Computed values

Cr_i diffusion in c-BN (path: the lowest for long-range travel, charge +2) was studied in r2SCAN (remark: not checked against measurements), where its lowest principal value of the migration dipole tensor, P_saddle − ⟨P_ground⟩ with the ground state averaged over its orientations (positive when it dilates the lattice) equals -18.6 eV, its middle eigenvalue of ΔP = P_saddle − ⟨P_ground state⟩, with ⟨ ⟩ the average over orientations (positive for lattice expansion) equals 6.2 eV and its largest principal value of the saddle-point elastic dipole tensor relative to the orientationally averaged ground-state dipole tensor (positive for lattice expansion) equals 24.6 eV.

Diffusion of the Ca_Al-Va_Al complex in theta-Al2O3 (path: the lowest for long-range travel along one line, charge -4) was studied in HSE06 (remark: depends on the cell's size; a rival form or path lies close; not checked against measurements), where its lowest principal value of the migration dipole tensor, P_saddle − ⟨P_ground⟩ with the ground state averaged over its orientations (positive when it dilates the lattice) equals -5.1 eV, its middle eigenvalue of ΔP = P_saddle − ⟨P_ground state⟩, with ⟨ ⟩ the average over orientations (positive for lattice expansion) equals 11.3 eV and its largest principal value of the saddle-point elastic dipole tensor relative to the orientationally averaged ground-state dipole tensor (positive for lattice expansion) equals 32.6 eV.